{"formula": "Zn0.1875Mg0.8125S/Hg0.25Zn0.75S on Zn0.1875Mg0.8125S(110)", "xc": "HSE06+SOC", "barrier height for electrons going from the first layer to the second layer [eV]": -1.047, "barrier height for holes going from the first layer to the second layer [eV]": -1.014, "calculated band gap of the first layer [eV]": 4.224, "calculated band gap of the second layer [eV]": 2.162}
{"formula": "β-AlGaO3/β-Al1.25In0.25Ga0.5O3 heterostructure, pseudomorphic on β-Al1.25In0.25Ga0.5O3(010)", "xc": "a dielectric-dependent hybrid+SOC", "barrier height for electrons going from the first layer to the second layer [eV]": -0.370, "calculated band gap of the first layer [eV]": 6.285, "calculated band gap of the second layer [eV]": 6.031}
{"formula": "GaAs0.0625Sb0.9375/Al0.875Ga0.125Sb heterostructure, pseudomorphic on AlSb(110)", "xc": "HSE06+SOC", "barrier height for electrons going from the first layer to the second layer [eV]": 0.732, "barrier height for holes going from the first layer to the second layer [eV]": 0.422, "calculated band gap of the first layer [eV]": 0.313, "calculated band gap of the second layer [eV]": 1.467}
{"formula": "β-Al0.75Ga1.25O3/β-Al1.25Ga0.75O3 heterostructure, pseudomorphic on β-AlGaO3(001)", "xc": "a dielectric-dependent hybrid+SOC", "barrier height for electrons going from the first layer to the second layer [eV]": 0.499, "calculated band gap of the first layer [eV]": 5.994, "calculated band gap of the second layer [eV]": 6.644}
{"formula": "Sr0.5Pb0.5TiO3/NaNbO3 heterostructure, pseudomorphic on KTa0.5Nb0.5O3(001)", "xc": "a dielectric-dependent hybrid+SOC", "remark": "this method failed a lab check: barrier for electrons", "barrier height for electrons going from the first layer to the second layer [eV]": -0.349}
{"formula": "Hg0.25Zn0.5625Cd0.1875Se0.4375Te0.5625/Zn0.8125Mg0.1875Te heterostructure, pseudomorphic on GaSb(001)", "xc": "HSE06+SOC", "barrier height for electrons going from the first layer to the second layer [eV]": 1.034, "barrier height for holes going from the first layer to the second layer [eV]": -0.007, "calculated band gap of the first layer [eV]": 1.051, "calculated band gap of the second layer [eV]": 2.077}
{"formula": "GaAs0.5625P0.4375/GaAs heterostructure, pseudomorphic on GaAs(001)", "xc": "HSE06+SOC", "barrier height for electrons going from the first layer to the second layer [eV]": -0.246, "barrier height for holes going from the first layer to the second layer [eV]": -0.122, "calculated band gap of the first layer [eV]": 1.672, "calculated band gap of the second layer [eV]": 1.304}
{"formula": "In0.375Al0.625As0.3125Sb0.6875/Al0.8125Ga0.1875Sb heterostructure, pseudomorphic on GaSb(001)", "xc": "HSE06+SOC", "barrier height for electrons going from the first layer to the second layer [eV]": 0.205, "barrier height for holes going from the first layer to the second layer [eV]": -0.053, "calculated band gap of the first layer [eV]": 1.219, "calculated band gap of the second layer [eV]": 1.371}
{"formula": "Al0.6875Ga0.3125As0.3125Sb0.6875/In0.5Al0.5As0.625Sb0.375 heterostructure, pseudomorphic on In0.875Ga0.125As(001)", "xc": "HSE06+SOC", "barrier height for electrons going from the first layer to the second layer [eV]": -0.472, "barrier height for holes going from the first layer to the second layer [eV]": 0.130, "calculated band gap of the first layer [eV]": 1.395, "calculated band gap of the second layer [eV]": 1.053}
{"formula": "In0.0625Ga0.9375N/Al0.1875Ga0.8125N heterostructure, pseudomorphic on GaN(0001)", "xc": "HSE06+SOC", "barrier height for electrons going from the first layer to the second layer [eV]": 0.385, "calculated band gap of the first layer [eV]": 2.962, "calculated band gap of the second layer [eV]": 3.572}
{"formula": "GaAs/In0.4375Ga0.5625As0.5625P0.4375 heterostructure, pseudomorphic on GaAs(001)", "xc": "HSE06+SOC", "barrier height for electrons going from the first layer to the second layer [eV]": -0.114, "barrier height for holes going from the first layer to the second layer [eV]": 0.092, "calculated band gap of the first layer [eV]": 1.304, "calculated band gap of the second layer [eV]": 1.282}
{"formula": "In0.125Ga0.875As/GaAs heterostructure, pseudomorphic on In0.6875Al0.3125P(001)", "xc": "HSE06+SOC", "barrier height for electrons going from the first layer to the second layer [eV]": 0.125, "barrier height for holes going from the first layer to the second layer [eV]": -0.026, "calculated band gap of the first layer [eV]": 0.946, "calculated band gap of the second layer [eV]": 1.046}